formula & space group & system & functional & remark & computed band gap [eV] & expt. \\
\hline
CaYbMg$_4$Bi$_4$ & C2/m & - & DFT-PBEsol & 4f levels left out & 0.49 & - \\
InAl$_3$O$_6$ & R$\bar{3}$ & R$\bar{3}$ configuration, 50% heteroatomic pairs & HSE06@PBE & - & 5.21 & - \\
CoNiGeSi & P4mm & lattice fixed to that of PtNiGeSi & WC & - & 0.00 & - \\
C$_2$SiN$_4$ & Cc & - & DFT-PBE & doubtful: the k-points may have missed a band edge, or a crossing of bands & 1.56 & - \\
rock-salt NaI & - & - & TPSS & - & 3.90 & band gap = 5.89 eV \\
TiWTaC$_3$ & P3m1 & ε$_{biax}$ = -0.5% in the (0001) plane & DFT-r2SCAN & - & 0.00 & - \\
As4SSe5 & - & sheet & DFT-PBEsol & - & 0.67 & - \\
SnGe$_3$Se$_4$ & - & two-dimensional (2D) nanosheet, -0.8% in-plane biaxial strain & HSE06@PBE & - & 1.33 & - \\
InGaAlP$_3$ & P3m1 & - & DFT-HSE06 & - & 2.03 & - \\
ScGa$_3$Al$_2$N$_6$ & P3m1 & pressurized to 8 GPa & HSE03 & - & 3.74 & - \\
Pb$_2$BiTaO$_6$ & Amm2 & ε$_{biax}$ = +1% in the (001) plane & HSE06@PBE & doubtful: the step to a band edge, which was taken from another method's bands, may not hold here & 2.43 & - \\
InBN$_2$ & Amm2 & - & DFT-r2SCAN & - & 0.76 & - \\
TlAlCl$_4$ & I4/mcm & - & DFT-HSE06 & - & 4.80 & - \\
CsNaF$_2$ & R$\bar{3}$m & ε$_{biax}$ = +1.5% in the (0001) plane & HSE06@PBE & - & 7.42 & - \\
Ni$_3$CuAl$_4$ & R$\bar{3}$m & (0001) in-plane biaxial strain of +2%, no out-of-plane cell relaxation & DFT-r2SCAN & - & 0.00 & - \\
InGaAl2N4 & P-42m & (100)-plane biaxial strain: +4.5% & HSE06@PBE & - & 2.80 & - \\